DFT results

cubic BaAu [Pm$\bar{3}$m] was studied in BEEF-vdW, where its polycrystalline longitudinal sound velocity equals 2.424 km/s, its transverse elastic wave velocity in the polycrystal equals 1.289 km/s and its Debye temperature from elastic constants equals 133.1 K.
cubic TiGa$_{7}$ [Fm$\bar{3}$m] (in the unit cell of TiAl$_{7}$) was studied in SevenNet-l3i5 (machine-learned potential), where its polycrystalline longitudinal sound velocity equals 4.032 km/s, its transverse elastic wave velocity in the polycrystal equals 1.328 km/s and its Debye temperature from elastic constants equals 178.0 K.
Within PET-OMAD-S (machine-learned potential), Sb [Pm-3m] is found to have a polycrystalline longitudinal sound velocity of 3.818 km/s, a transverse elastic wave velocity in the polycrystal of 2.089 km/s and a Debye temperature from elastic constants of 226.6 K. In experiments on Sb (R-3m), the Debye temperature is 211 K (low-temperature value). In experiments on Sb (rhombohedral, R-3m), the longitudinal speed of sound is 3.14 km/s (293 K). In experiments on Sb (α-As type, R-3m), the transverse speed of sound is 1800 m/s.
Within EAM (force field), γ′-TaCo$_{3}$ is found to have a polycrystalline longitudinal sound velocity of 5.265 km/s, a transverse elastic wave velocity in the polycrystal of 2.599 km/s and a Debye temperature from elastic constants of 376.0 K.